SnMn$_2$Ge [P6/mmm] was studied in r²SCAN, where its ΔH$_f$ equals -0.03 eV/atom.

Pd2AuGaO5 [P-1] was studied in r²SCAN, where its net magnetization equals 0.00 μB per atom.

The (111) surface of Pd7Te [Fm-3m] was studied in r²SCAN, where its surface energy per unit area equals 1.16 J m-2.

Within r²SCAN+rVV10, Ag10Cu8Mg2O15 [I41/a] is found to have a ΔH$_f$ of -0.72 eV/atom.